Experimentally, unstrained SnO2 (P42/mnm) has a band gap of 3.6 eV (bulk). r2SCAN predicts that rutile SnO2 (space group P42/mnm) (+3.6% biaxial strain in the (110) plane, other dimensions held) has a computed lowest direct bandgap of 0.924 eV. TPSSh gives Pb₃S₂Se₄Sn₃ (space group #5) (+1% biaxial strain in the (010) plane, other dimensions held) a computed lowest direct bandgap of 0.418 eV. LDA gives RbMg4P2As (space group P4/mmm) (+3.6% uniaxial strain along [100], other dimensions held) a computed lowest direct bandgap of 1.197 eV. PBEsol predicts that GaIrS (space group #31) has a computed lowest direct bandgap of 0.899 eV.